Simulation summary

r²SCAN+rVV10 gives copper(II) hexafluoroantimonate (P-1) a mean Cu on-site force constant of 212 N/m, a mean Sb on-site force constant of 785 N/m and a mean F on-site force constant of 167 N/m. r2SCAN meta-GGA predicts that manganese ferrocyanide (P-31m) has a mean Mn on-site force constant of 101 N/m, a mean Fe on-site force constant of 631 N/m, a mean C on-site force constant of 696 N/m and a mean N on-site force constant of 597 N/m. r²SCAN+U gives Zn2V3O8 (P1) a mean Zn on-site force constant of 162 N/m, a mean V on-site force constant of 371 N/m and a mean O on-site force constant of 229 N/m. r2SCAN meta-GGA gives BaY₂ZnO₅ (Pnma) a mean Ba on-site force constant of 95 N/m, a mean Y on-site force constant of 240 N/m, a mean Zn on-site force constant of 178 N/m and a mean O on-site force constant of 145 N/m.